First-principles data

Within r2SCAN, a neutral C vacancy (V_C) in titanium aluminum carbide (Ti2AlC) (#166) (supercell size: 28 atoms) is found to have a mean outward shift of the defect site's first shell of neighbours of 0.063 Å and a largest shift of a host atom of 0.063 Å.
The (11-20) surface plane of rubidium lithium rhodium hydride (Rb2LiRhH6) (#164) (8.9 Å thin film) was studied in r2SCAN+D3(BJ), where its electron affinity equals 1.66 eV.
A S substitutional on B (S_B) in niobium boride (Nb3B2) (#127) (1/12 substitution) was studied in TM (remark: doubtful: it includes the strain energy of another functional's geometry), where its substitution energy equals 0.09 eV.
A sheet of TiBr2 (C2/m) (2 layers) was studied in rev-vdW-DF2, where its calculated smallest direct gap equals 0.297 eV.
Bi substituting for Pt in L10 CoPt (P4/mmm) (1 in 16) was studied in LDA, where its density of states within about 0.4 eV of the Fermi level equals 1.313 states/eV per atom, its spin polarisation near the Fermi level equals -54.95 %, its net spin moment of the cell equals 33.44 μB and its largest spin moment on one atom equals 1.793 μB.
Within GAM, MgCu2SiSe4 (#121) is found to have a calculated smallest direct gap of 1.111 eV.
Within SCAN+rVV10, a 2D sheet of vanadium diselenide (VSe2) (#187) (2-layer) is found to have a magnetic moment of 0.33 μB/atom.
An As substitutional on Se (As_Se) in Zn4SeTe3 (#215) (1/4 substitution) was studied in r2SCAN, where its calculated widest gap near the Fermi level equals 1.560 eV and its calculated gap between filled and empty levels equals 0.000 eV.